Relaxed structures from a DFT study of Ge on As's site at the B core of the 90° Shockley partial in BAs (F-43m)

They can include metastable forms and reference structures, such as a clean host or a free molecule. Learned potentials proposed many of the starting structures, and made any amorphous part.

The defect in the dipole's cell (As287B288Ge, net moment 0.9 μB), relaxed in r2SCAN:
576
Lattice="16.5858 -16.6472 0.0114 18.557 16.6472 -0.0169 0 0 13.5337" pbc="T T T"
As 17.327 -14.204 0.022
B 19.24 -13.493 0.023
As 13.286 -11.439 0.016
As 19.151 -11.423 0.016
B 15.239 -10.736 0.018
B 21.07 -10.703 0.011
As 9.283 -8.678 0.016
As 15.203 -8.654 0.013
As 21.039 -8.65 0.009
B 17.162 -7.965 0.013
As 17.179 -5.889 0.012
As 22.987 -5.918 0.004
B 24.933 -5.263 0.02
B 7.261 -5.166 0.003
B 13.264 -5.174 0.008
B 19.144 -5.203 0.009
As 24.965 -3.211 0.03
As 13.345 -3.086 0.009
As 19.225 -3.129 0.009
B 3.21 -2.433 0.019
B 15.358 -2.415 0.011
B 21.197 -2.45 0.001
As 15.575 -0.34 0.023
B 0.986 0.355 0.032
B 17.56 0.352 0.005
As 17.794 2.424 0.009
As 29.997 2.377 0.016
As 6.488 2.489 0.006
As 12.066 2.551 0.024
B 25.824 3.016 0.035
B 19.783 3.119 0.006
B 31.938 3.129 0.01
B 14.002 3.177 0.009
As 25.849 5.136 0.015
As 14.078 5.227 0.009
As 19.89 5.195 0.006
B 27.841 5.846 0.006
B 16.021 5.903 0.006
B 21.873 5.877 0.008
As 10.251 7.975 -0.006
As 16.053 7.963 0.006
As 21.907 7.964 0.005
B 12.19 8.634 0.015
B 17.994 8.66 0.002
B 23.876 8.657 0.009
As 12.182 10.674 0.032
As 17.977 10.731 0.001
As 23.861 10.757 -0.001
B 14.104 11.372 -0.004
B 19.914 11.432 -0.001
As 19.835 13.51 0.002
B 15.941 14.178 -0.008
B 26.906 -2.584 0.108
As 2.988 -0.339 0.062
B 6.737 0.398 0.075
B 11.607 0.566 0.29
As 27.213 -0.589 0.411
B 9.95 0.559 0.985
As 29.491 -0.557 1.544
As 9.324 2.538 1.528
B 10.281 -5.123 1.648
As 10.304 -3.003 1.587
B 7.363 5.963 1.645
As 14.408 -14.213 1.71
B 16.335 -13.499 1.713
As 16.236 -11.427 1.708
As 22.038 -11.398 1.694
B 12.257 -10.78 1.707
B 18.173 -10.73 1.707
As 12.236 -8.667 1.698
As 18.137 -8.658 1.703
As 23.931 -8.652 1.68
B 8.292 -7.961 1.708
B 14.212 -7.967 1.706
B 20.079 -7.963 1.701
B 25.874 -8.007 1.696
As 25.873 -5.978 1.706
As 14.23 -5.872 1.705
As 20.095 -5.898 1.701
As 8.29 -5.834 1.692
B 16.214 -5.193 1.705
B 22.045 -5.221 1.697
As 22.112 -3.153 1.698
As 4.244 -3.101 1.715
As 16.297 -3.113 1.708
B 29.701 -2.583 1.696
B 24.064 -2.493 1.714
B 6.205 -2.369 1.729
B 12.387 -2.355 1.682
B 18.286 -2.427 1.701
As 18.482 -0.353 1.691
As 24.238 -0.409 1.682
B 20.485 0.342 1.668
B 33.231 0.348 1.684
B 14.695 0.365 1.725
As 14.901 2.441 1.703
As 20.745 2.411 1.69
As 3.638 2.454 1.707
B 28.873 2.983 1.704
B 16.864 3.126 1.702
B 22.78 3.076 1.692
B 5.517 3.195 1.688
B 11.178 3.3 1.685
As 28.829 5.121 1.695
As 16.966 5.198 1.698
As 22.859 5.169 1.696
As 11.203 5.305 1.694
B 24.86 5.835 1.716
B 13.141 5.932 1.699
B 18.927 5.892 1.697
As 13.158 7.969 1.706
As 18.966 7.968 1.696
As 24.878 7.958 1.701
B 15.089 8.654 1.698
B 20.925 8.663 1.695
As 15.073 10.71 1.697
As 20.911 10.748 1.693
B 16.993 11.418 1.692
B 22.866 11.457 1.693
As 16.918 13.486 1.687
B 18.827 14.198 1.69
As 18.617 16.291 1.697
B 27.804 -5.323 1.754
As 27.799 -3.294 1.798
As 12.729 -0.283 1.766
B 3.962 0.374 1.766
As 26.739 2.314 1.775
As 6.031 -0.269 1.866
B 26.194 0.283 1.938
As 9.847 -0.235 3.026
B 8.348 3.271 3.25
B 9.402 -2.302 3.291
As 32.278 -0.384 3.343
B 23.304 0.304 3.345
B 30.236 0.31 3.316
As 8.329 5.296 3.317
As 17.332 -14.204 3.404
B 19.242 -13.491 3.406
As 13.282 -11.447 3.397
As 19.15 -11.425 3.398
B 15.237 -10.742 3.397
B 21.071 -10.721 3.392
As 9.28 -8.679 3.397
As 15.203 -8.659 3.395
As 21.037 -8.665 3.391
B 11.25 -7.951 3.386
B 17.162 -7.968 3.394
B 22.969 -7.984 3.378
As 17.181 -5.892 3.393
As 22.972 -5.944 3.387
As 11.257 -5.83 3.369
B 24.914 -5.32 3.391
B 13.253 -5.159 3.397
B 19.143 -5.203 3.392
B 7.311 -5.11 3.396
As 24.929 -3.3 3.397
As 30.639 -3.21 3.408
As 13.311 -3.062 3.406
As 19.224 -3.131 3.39
As 7.295 -2.972 3.393
B 3.199 -2.435 3.399
B 15.342 -2.407 3.404
B 21.188 -2.447 3.386
As 21.351 -0.37 3.371
As 2.971 -0.342 3.415
As 15.555 -0.334 3.439
B 0.994 0.357 3.391
B 11.79 0.395 3.441
B 17.566 0.353 3.409
As 17.799 2.425 3.392
As 23.715 2.364 3.414
As 29.966 2.384 3.376
As 12.029 2.481 3.373
As 6.465 2.554 3.394
B 13.977 3.141 3.392
B 19.791 3.116 3.385
B 31.926 3.119 3.377
As 25.843 5.13 3.433
As 14.065 5.208 3.389
As 19.895 5.196 3.386
B 27.84 5.84 3.395
B 16.013 5.89 3.389
B 21.88 5.879 3.386
B 10.25 5.965 3.377
As 10.251 7.99 3.388
As 16.048 7.954 3.387
As 21.915 7.973 3.385
B 12.194 8.635 3.401
B 17.99 8.654 3.387
B 23.891 8.675 3.389
As 12.188 10.668 3.421
As 17.973 10.726 3.384
As 23.887 10.787 3.383
B 14.101 11.381 3.396
B 19.909 11.427 3.383
As 19.828 13.502 3.379
B 15.936 14.179 3.376
B 26.826 -2.596 3.506
B 25.814 3.009 3.476
B 6.918 0.558 3.688
As 26.515 -0.593 3.811
B 8.565 0.552 4.399
As 24.225 -0.566 4.929
As 9.191 2.519 4.93
As 10.291 -3.002 5.043
B 33.221 0.347 5.046
B 7.369 5.951 5.032
As 14.393 -14.216 5.089
B 16.327 -13.506 5.094
As 16.231 -11.432 5.091
As 22.035 -11.39 5.092
B 12.281 -10.748 5.088
B 18.169 -10.735 5.09
As 12.252 -8.651 5.079
As 18.132 -8.664 5.087
As 23.935 -8.655 5.067
B 8.29 -7.966 5.09
B 14.221 -7.959 5.085
B 20.073 -7.972 5.083
B 25.873 -7.991 5.088
As 25.873 -5.959 5.097
As 14.238 -5.871 5.083
As 20.086 -5.912 5.083
As 8.289 -5.841 5.088
B 27.808 -5.308 5.124
B 16.22 -5.193 5.085
B 22.031 -5.244 5.078
B 10.274 -5.125 5.066
As 22.082 -3.194 5.078
As 4.224 -3.12 5.085
As 16.307 -3.116 5.086
B 24.022 -2.579 5.074
B 29.66 -2.508 5.087
B 6.164 -2.373 5.079
B 18.294 -2.426 5.082
B 12.34 -2.349 5.119
As 18.495 -0.351 5.091
As 29.48 -0.413 5.055
B 20.474 0.347 5.072
B 3.844 0.37 5.12
B 14.579 0.371 5.144
As 14.886 2.44 5.091
As 20.732 2.418 5.083
As 3.634 2.46 5.088
B 16.86 3.121 5.083
B 22.75 3.098 5.084
B 28.954 3.087 5.095
B 5.52 3.213 5.091
B 11.129 3.174 5.06
As 11.176 5.234 5.064
As 16.964 5.196 5.081
As 22.849 5.182 5.084
As 28.879 5.175 5.082
B 13.121 5.898 5.082
B 18.928 5.887 5.079
B 24.846 5.859 5.1
As 13.147 7.948 5.088
As 18.965 7.964 5.078
As 24.873 7.967 5.086
B 15.085 8.637 5.079
B 20.923 8.657 5.078
As 15.074 10.692 5.078
As 20.907 10.74 5.074
B 16.992 11.415 5.075
B 22.858 11.444 5.075
As 16.921 13.489 5.069
B 18.834 14.199 5.071
As 18.63 16.291 5.06
As 27.797 -3.276 5.16
As 5.797 -0.29 5.174
As 12.499 -0.26 5.24
As 26.987 2.348 5.164
B 27.53 0.306 5.326
As 8.67 -0.265 6.41
B 9.141 -2.335 6.672
As 21.429 -0.379 6.729
As 32.356 -0.376 6.748
B 23.482 0.305 6.701
B 30.414 0.305 6.716
As 23.754 2.373 6.745
B 8.345 3.251 6.661
As 8.321 5.281 6.719
As 17.327 -14.204 6.789
B 19.24 -13.494 6.79
As 13.286 -11.44 6.783
As 19.151 -11.423 6.783
B 15.239 -10.736 6.784
B 21.069 -10.703 6.778
As 9.283 -8.679 6.782
As 15.203 -8.654 6.78
As 21.039 -8.65 6.776
B 11.255 -7.961 6.767
B 17.162 -7.965 6.779
B 22.977 -7.967 6.761
As 17.179 -5.889 6.779
As 22.987 -5.919 6.771
As 11.269 -5.849 6.753
B 24.933 -5.263 6.787
B 7.261 -5.166 6.779
B 13.264 -5.174 6.774
B 19.144 -5.203 6.776
As 24.965 -3.211 6.797
As 30.642 -3.226 6.762
As 7.182 -3.069 6.776
As 13.346 -3.086 6.775
As 19.225 -3.129 6.776
B 3.208 -2.433 6.791
B 15.359 -2.415 6.775
B 21.197 -2.45 6.768
As 2.987 -0.34 6.832
As 15.575 -0.34 6.789
B 0.986 0.355 6.798
B 6.738 0.394 6.845
B 17.56 0.352 6.771
As 17.794 2.424 6.776
As 29.997 2.377 6.783
As 6.487 2.487 6.773
As 12.066 2.551 6.79
B 25.824 3.015 6.802
B 19.783 3.119 6.773
B 31.938 3.129 6.777
B 14.002 3.177 6.776
As 25.849 5.135 6.782
As 14.078 5.227 6.776
As 19.89 5.194 6.773
B 27.841 5.846 6.769
B 10.249 5.942 6.753
B 16.021 5.903 6.773
B 21.873 5.877 6.775
As 10.251 7.974 6.761
As 16.053 7.963 6.773
As 21.907 7.964 6.773
B 12.19 8.634 6.782
B 17.994 8.66 6.77
B 23.876 8.657 6.777
As 12.182 10.674 6.799
As 17.977 10.731 6.768
As 23.862 10.757 6.771
B 14.104 11.372 6.763
B 19.914 11.432 6.768
As 19.834 13.509 6.764
B 15.941 14.178 6.759
B 26.906 -2.584 6.876
B 11.609 0.567 7.059
As 27.213 -0.589 7.178
B 9.954 0.559 7.756
As 29.491 -0.557 8.311
As 9.324 2.538 8.297
As 23.931 -8.653 8.447
B 10.276 -5.122 8.417
As 10.306 -2.996 8.369
B 12.386 -2.357 8.445
As 24.238 -0.409 8.449
B 20.484 0.342 8.434
B 7.363 5.962 8.412
As 14.408 -14.213 8.477
B 16.335 -13.499 8.48
As 16.236 -11.427 8.475
As 22.038 -11.398 8.46
B 12.257 -10.78 8.473
B 18.173 -10.73 8.473
As 12.236 -8.667 8.466
As 18.136 -8.658 8.47
B 8.294 -7.963 8.469
B 14.212 -7.967 8.473
B 20.079 -7.963 8.468
B 25.874 -8.007 8.463
As 25.873 -5.978 8.473
As 14.229 -5.872 8.473
As 20.095 -5.898 8.467
As 8.287 -5.838 8.472
B 27.804 -5.323 8.521
B 16.213 -5.193 8.472
B 22.045 -5.221 8.464
As 22.112 -3.153 8.465
As 4.25 -3.096 8.477
As 16.295 -3.113 8.475
B 29.701 -2.583 8.463
B 24.064 -2.493 8.481
B 6.194 -2.367 8.492
B 18.285 -2.427 8.467
As 18.482 -0.353 8.458
As 12.731 -0.283 8.534
B 33.232 0.348 8.451
B 3.965 0.378 8.533
B 14.696 0.365 8.492
As 26.739 2.315 8.542
As 14.902 2.441 8.469
As 20.744 2.411 8.457
As 3.637 2.455 8.474
B 28.872 2.984 8.471
B 16.864 3.126 8.468
B 22.78 3.076 8.459
B 5.516 3.195 8.455
B 11.179 3.299 8.453
As 28.828 5.122 8.461
As 16.966 5.198 8.465
As 22.859 5.168 8.463
As 11.203 5.305 8.461
B 24.859 5.836 8.482
B 13.142 5.931 8.466
B 18.927 5.892 8.464
As 13.158 7.969 8.472
As 18.967 7.968 8.462
As 24.879 7.958 8.469
B 15.09 8.654 8.465
B 20.924 8.664 8.463
As 15.073 10.71 8.464
As 20.914 10.749 8.461
B 16.994 11.418 8.459
B 22.867 11.46 8.465
As 16.92 13.486 8.453
B 18.83 14.199 8.457
As 18.618 16.291 8.464
As 27.799 -3.295 8.565
As 6.024 -0.278 8.632
B 26.194 0.283 8.705
As 9.857 -0.236 9.796
B 8.348 3.269 10.017
B 22.969 -7.984 10.145
As 11.255 -5.829 10.135
B 9.375 -2.3 10.055
As 21.351 -0.37 10.138
As 32.279 -0.384 10.11
B 23.304 0.305 10.112
B 30.236 0.311 10.083
As 29.966 2.385 10.143
As 12.033 2.483 10.14
B 31.926 3.119 10.144
As 8.329 5.295 10.085
B 10.25 5.964 10.145
As 23.9 10.786 10.149
As 19.833 13.504 10.146
B 15.938 14.18 10.143
As 17.332 -14.203 10.171
B 19.242 -13.489 10.173
As 13.281 -11.446 10.163
As 19.15 -11.424 10.165
B 15.236 -10.742 10.164
B 21.071 -10.721 10.159
As 9.279 -8.678 10.164
As 15.203 -8.659 10.162
As 21.037 -8.665 10.157
B 11.25 -7.95 10.153
B 17.161 -7.968 10.161
As 17.18 -5.892 10.16
As 22.972 -5.944 10.153
B 24.914 -5.32 10.158
B 13.252 -5.158 10.164
B 19.142 -5.203 10.159
B 7.312 -5.11 10.162
As 24.928 -3.3 10.164
As 30.641 -3.21 10.174
As 13.309 -3.062 10.173
As 19.223 -3.131 10.157
Ge 7.301 -2.965 10.16
B 3.204 -2.434 10.167
B 15.34 -2.408 10.171
B 21.187 -2.447 10.153
As 2.974 -0.34 10.182
As 15.555 -0.334 10.206
B 0.996 0.358 10.158
B 11.79 0.4 10.207
B 17.565 0.352 10.176
As 17.799 2.425 10.159
As 23.715 2.364 10.18
As 6.464 2.55 10.159
B 25.814 3.01 10.243
B 13.98 3.144 10.159
B 19.79 3.116 10.152
As 25.843 5.131 10.2
As 14.066 5.209 10.156
As 19.894 5.194 10.153
B 27.84 5.841 10.162
B 16.014 5.891 10.156
B 21.877 5.878 10.153
As 10.25 7.99 10.155
As 16.049 7.955 10.154
As 21.915 7.97 10.152
B 12.194 8.634 10.168
B 17.99 8.655 10.154
B 23.885 8.675 10.155
As 12.188 10.668 10.188
As 17.975 10.728 10.151
B 14.102 11.381 10.163
B 19.911 11.429 10.15
B 26.826 -2.596 10.273
B 6.914 0.554 10.45
As 26.515 -0.593 10.577
B 8.563 0.549 11.159
As 24.225 -0.566 11.696
As 9.193 2.518 11.697
As 12.251 -8.651 11.845
As 23.935 -8.654 11.833
B 20.073 -7.972 11.85
As 14.237 -5.87 11.85
As 20.086 -5.912 11.85
As 8.286 -5.844 11.842
B 22.03 -5.244 11.845
B 10.27 -5.122 11.83
As 22.081 -3.194 11.845
As 10.291 -2.994 11.794
B 24.022 -2.579 11.841
B 6.162 -2.368 11.843
B 18.293 -2.426 11.85
As 29.48 -0.412 11.822
B 20.474 0.347 11.839
B 33.221 0.347 11.813
As 20.732 2.418 11.85
B 16.86 3.122 11.85
B 11.13 3.174 11.826
As 11.177 5.235 11.831
As 16.964 5.196 11.848
As 28.878 5.176 11.85
B 13.122 5.898 11.848
B 18.928 5.887 11.846
B 7.37 5.952 11.799
As 18.966 7.964 11.844
B 15.085 8.637 11.846
B 20.924 8.657 11.844
As 15.074 10.692 11.845
As 20.91 10.742 11.84
B 16.993 11.416 11.842
B 22.861 11.447 11.836
As 16.924 13.489 11.837
B 18.837 14.199 11.838
As 18.631 16.292 11.827
As 14.393 -14.216 11.856
B 16.327 -13.506 11.861
As 16.231 -11.431 11.858
As 22.035 -11.39 11.859
B 12.281 -10.747 11.855
B 18.169 -10.734 11.857
As 18.132 -8.664 11.854
B 8.292 -7.967 11.862
B 14.221 -7.958 11.852
B 25.873 -7.991 11.855
As 25.873 -5.959 11.864
B 27.808 -5.308 11.891
B 16.219 -5.193 11.852
As 27.797 -3.276 11.926
As 4.231 -3.113 11.855
As 16.305 -3.116 11.853
B 29.661 -2.508 11.854
B 12.338 -2.351 11.89
As 18.494 -0.351 11.858
As 5.793 -0.292 11.943
B 3.846 0.377 11.888
B 14.579 0.372 11.912
As 26.986 2.349 11.931
As 14.887 2.44 11.858
As 3.634 2.463 11.855
B 22.749 3.098 11.851
B 28.954 3.088 11.862
B 5.521 3.214 11.857
As 22.848 5.182 11.85
B 24.846 5.859 11.867
As 13.147 7.949 11.855
As 24.873 7.968 11.851
As 12.5 -0.26 12.006
B 27.53 0.306 12.093
As 8.667 -0.266 13.17
B 9.139 -2.335 13.428
B 8.346 3.253 13.427
B 11.255 -7.96 13.535
B 22.977 -7.967 13.528
As 11.269 -5.849 13.514
As 30.642 -3.226 13.529
As 7.181 -3.069 13.531
As 21.429 -0.379 13.496
As 32.356 -0.376 13.515
B 23.483 0.305 13.468
B 30.414 0.305 13.483
As 23.754 2.373 13.512
As 8.321 5.282 13.485
B 10.249 5.942 13.52
